DFT results

With PBEsol, we obtain for ZnPt17Si9 [Cm] a cell length a of 9.554 Å, a lattice parameter b of 11.37 Å and a length of lattice vector c of 7.368 Å.
With PBEsol, we obtain for the (100) surface of ThCrS3 [Pnma] (7.1 Å film) (remark: not the ground state) a net magnetic moment μ of 0.80 μB/atom.
With PBEsol, we obtain for the (1 0 1) surface plane of tetragonal Hf4InSn [P4/mcc] (d_slab = 8.6 Å) a D(E) averaged from about 0.2 eV below to about 0.2 eV above EF of 0.851 states/eV per atom.
Calculations on the Co_{Fe} defect in orthorhombic K2FeC4O4 [Fddd] (sublattice concentration 1/4) with HSE06 yield a calculated widest band gap in the vicinity of the Fermi level of 2.505 eV, a calculated E_LUMO − E_HOMO of 0.950 eV, a net spin magnetisation per cell of 1 μB and a highest spin magnetic moment among all atomic sites of 0.337 μB.
With r²SCAN, we obtain for the (0 0 1) surface plane of cubic ReAl12 [Im-3] (d_slab = 11.2 Å) a workfunction of 4.00 eV.
Calculations on tetragonal Hf2CoAl8 [P4/mmm] with r²SCAN yield a D(E) averaged from about 0.4 eV below to about 0.4 eV above EF of 0.354 states/eV per atom.
With HSE06, we obtain for a slab model of the (100) surface of Ti5Sn (about 8 Å thick, with niobium in place of the outermost titanium) a calculated band-gap energy of 0.00 eV.
With r²SCAN, we obtain for Sn substituting for P (next to 1 Ga and 3 In) in In4GaP2As3 [P1] (1 in 6) (remark: doubtful) a substitutional energy of 1.77 eV.